First-principles data

Co2AlSi2 (space group P-3m1, trigonal), Pt dopant on an Al site (Pt_Al), 1 in every 6 substituted
functional: DFT-LDA
DOS near E_F (about ±0.4 eV): 0.451 states/eV per atom

Hf3VC4 (space group Pm-3m, cubic)
functional: DFT-LDA
DOS near E_F (about ±0.4 eV): 0.371 states/eV per atom